AlCrF₆ in R3̄, Hg replacing Al (Hg_Al), 1 in 4 by r²SCAN+rVV10 => net spin magnetization integrated over the cell 11 μB, largest single-site spin moment (m_max) 2.537 μB
In₈Mg₄Ba in C2/m, neutral H interstitial (Hᵢ), 26-atom cell by MS1 => average DOS within approximately ±0.4 eV of the Fermi level 0.373 states/eV per atom